We ran HSE06 on the (010) surface of Cu2CdGeS3Te (Cm) (7.9 Å film) and found that its average nearest-neighbour interatomic distance is 2.296 angstrom, its vertical distance between the film's topmost and bottommost nuclei is 7.820 angstrom and its separation of the closest pair of atoms is 2.154 angstrom.